Simulation summary

Formula  Symmetry  Functional  Result
CsRbCl2  Pmma  the Bethe-Salpeter equation (on r2SCAN's bands)  total oscillator strength of the first bright excitonic transition 2.48 per nm³; singlet–triplet energy gap ΔEST 143.1 meV; first bright exciton's oscillator strength in its most strongly absorbed polarisation 7.4 per nm³; Bethe-Salpeter binding energy Eb of the first singlet exciton 0.932 eV; splitting between the lowest singlet and the lowest bright exciton 42 meV; splitting between the lowest singlet and the first non-dark singlet 42 meV
lithium cadmium vanadate  Pc, #7  r²SCAN  ρ 3.90 g/cc; decomposition energy (negative if stable) 74 meV atom⁻¹; cohesive energy 4.84 eV per atom
ZrTiAs  I4/mmm  isotropic Eliashberg theory in r2SCAN  superconducting critical temperature Tc (isotropic Migdal–Eliashberg, r2SCAN) 0.0 K
CdZnSi2As4  I-4  HSE06  calculated minimum vertical gap between the valence and conduction bands 1.67 eV; ρ 4.86 g/cc; decomposition energy (negative if stable) 10 meV atom⁻¹
ordered Cs0.5Rb0.5OCN  Pma2, #28  r²SCAN  volume per atom 19.8 Å³/atom
Mo3Re  Fm-3m, #225  derived from r2SCAN and from Eliashberg theory (on PBEsol's linear response)  Bc(0 K) 224 mT
BiMg2InO6  R3, #146  r2SCAN, averaged at 300 K  average hole effective mass 3.64 m_e
TlLaS2  R-3m, #166  DD-RSH-CAM with spin-orbit coupling  offset of the lowest direct gap above the band gap calculated with DD-RSH-CAM 0.46 eV
Sr5Sb2O2  Pbam, #55  r2SCAN+rVV10  ΔHf -2.08 eV per atom
CuMgAsSe4  I-4, #82  r2SCAN+rVV10  ρ 4.77 g/cc; decomposition energy (negative if stable) 92 meV atom⁻¹; cohesive energy 3.27 eV per atom
LiY3SiSe6S  P6_3, #173  r2SCAN+rVV10  ΔHf -1.73 eV per atom
ThAlGeSi  Cmcm, #63  r²SCAN  net spin moment 0.00 μ_B/atom